Computed values

Calculations on Zr2Rh2Cu2InAl in P-4m2 with DFT (r2SCAN) yield an electrons per atom (filled shells, Zr 4d) of 3.1, a band centre from the Fermi level (filled shells, Zr 4d) of -2.59 eV, an electrons per atom (filled shells, Rh 4d) of 8.4, a band centre from the Fermi level (filled shells, Rh 4d) of -2.69 eV, an electrons per atom (filled shells, Cu 3d) of 9.7 and a band centre from the Fermi level (filled shells, Cu 3d) of -3.38 eV.
Calculations on NpLiSbS4 in Imma with r²SCAN+rVV10 yield an electrons per atom (filled shells, Np 6d) of 2.3, an electrons per atom (filled shells, Np 5f) of 3.9, a band centre from the valence band top (filled shells, Np 5f) of -1.41 eV, an electrons per atom (filled shells, Sb 5s) of 1.9, a band centre from the valence band top (filled shells, Sb 5s) of -8.06 eV and an electrons per atom (filled shells, Sb 5p) of 2.2.
Calculations on AuPdFe in I4mm with DFT (r2SCAN) yield an electrons per atom (filled shells, Fe 3d) of 6.5, a band centre from the Fermi level (filled shells, Fe 3d) of -3.38 eV, an electrons per atom (filled shells, Pd 4d) of 9.4, a band centre from the Fermi level (filled shells, Pd 4d) of -3.02 eV, an electrons per atom (filled shells, Au 5d) of 9.7 and a band centre from the Fermi level (filled shells, Au 5d) of -4.89 eV.
With DFT (r2SCAN), we obtain for Ga3PtY2 in Fmmm an electrons per atom (filled shells, Ga 4p) of 2.3 and a band centre from the Fermi level (filled shells, Ga 4p) of -2.83 eV.
With DFT (r2SCAN), we obtain for ZrRhPtCu in Pmmm an electrons per atom (filled shells, Cu 3d) of 9.7 and a band centre from the Fermi level (filled shells, Cu 3d) of -3.47 eV.
Calculations on Ir6RhFe in P4/mmm with DFT (r2SCAN) yield an electrons per atom (filled shells, Fe 3d) of 6.5, a band centre from the Fermi level (filled shells, Fe 3d) of -3.54 eV, an electrons per atom (filled shells, Rh 4d) of 8.1, a band centre from the Fermi level (filled shells, Rh 4d) of -3.65 eV, an electrons per atom (filled shells, Ir 5d) of 7.9 and a band centre from the Fermi level (filled shells, Ir 5d) of -3.68 eV.
Calculations on NiY6Si2S14 in P3 with DFT (r2SCAN) yield an electrons per atom (filled shells, Y 4d) of 1.7, an electrons per atom (filled shells, Ni 3d) of 8.5, a band centre from the valence band top (filled shells, Ni 3d) of -2.18 eV, an electrons per atom (filled shells, Si 3p) of 2.2, an electrons per atom (filled shells, S 3p) of 4.7 and a band centre from the valence band top (filled shells, S 3p) of -2.61 eV.
With DFT (r2SCAN), we obtain for Y3Pt4Ge13 in R3c an electrons per atom (filled shells, Ge 4p) of 2.7 and a band centre from the Fermi level (filled shells, Ge 4p) of -4.07 eV.
With DFT (r2SCAN), we obtain for ScAsSe in I4/mmm an electrons per atom (filled shells, Sc 3d) of 1.7, an electrons per atom (filled shells, As 4s) of 1.7, a band centre from the Fermi level (filled shells, As 4s) of -10.80 eV, an electrons per atom (filled shells, As 4p) of 3.5, an electrons per atom (filled shells, Se 4p) of 4.7 and a band centre from the Fermi level (filled shells, Se 4p) of -2.95 eV.
With DFT (r2SCAN), we obtain for FeSmSi in P4/nmm an electrons per atom (filled shells, Sm 5d) of 2.3, a band centre from the Fermi level (filled shells, Sm 5d) of -2.21 eV, an electrons per atom (filled shells, Fe 3d) of 6.8, a band centre from the Fermi level (filled shells, Fe 3d) of -2.58 eV, an electrons per atom (filled shells, Si 3p) of 3.2 and a band centre from the Fermi level (filled shells, Si 3p) of -2.99 eV.
With r²SCAN+rVV10, we obtain for TaTlO3 in P-31c an electrons per atom (filled shells, Tl 6s) of 1.7, a band centre from the valence band top (filled shells, Tl 6s) of -3.63 eV, an electrons per atom (filled shells, Tl 6p) of 0.6, a band centre from the valence band top (filled shells, Tl 6p) of -3.71 eV, an electrons per atom (filled shells, Ta 5d) of 2.3 and a band centre from the valence band top (filled shells, Ta 5d) of -4.93 eV.
Calculations on In3Ag2La2 in Cmcm with DFT (r2SCAN) yield an electrons per atom (filled shells, In 5s) of 1.2, a band centre from the Fermi level (filled shells, In 5s) of -5.57 eV, an electrons per atom (filled shells, In 5p) of 2.3 and a band centre from the Fermi level (filled shells, In 5p) of -1.80 eV.
With r²SCAN+rVV10, we obtain for C20H25NO4 in P1 an electrons per atom (filled shells, C 2p) of 2.8, a band centre from the valence band top (filled shells, C 2p) of -4.66 eV, an electrons per atom (filled shells, H 1s) of 0.7, a band centre from the valence band top (filled shells, H 1s) of -4.79 eV, an electrons per atom (filled shells, O 2p) of 4.5 and a band centre from the valence band top (filled shells, O 2p) of -3.81 eV.
With r²SCAN+rVV10, we obtain for NpY3Na3Se8 in R-3m an electrons per atom (filled shells, Y 4d) of 1.8, an electrons per atom (filled shells, Np 6d) of 2.3, an electrons per atom (filled shells, Np 5f) of 3.9, a band centre from the valence band top (filled shells, Np 5f) of -0.41 eV, an electrons per atom (filled shells, Se 4p) of 4.8 and a band centre from the valence band top (filled shells, Se 4p) of -1.60 eV.
Calculations on PdCu2KBr8 in P-1 with r²SCAN+U+rVV10 yield an electrons per atom (filled shells, Br 4p) of 5.4 and a band centre from the Fermi level (filled shells, Br 4p) of -2.43 eV.
With r²SCAN+rVV10, we obtain for Bi6GeTe10 in R-3m an electrons per atom (filled shells, Ge 4s) of 1.9, a band centre from the valence band top (filled shells, Ge 4s) of -7.17 eV, an electrons per atom (filled shells, Ge 4p) of 2.1, an electrons per atom (filled shells, Bi 6s) of 2.0, a band centre from the valence band top (filled shells, Bi 6s) of -10.90 eV and an electrons per atom (filled shells, Bi 6p) of 2.6.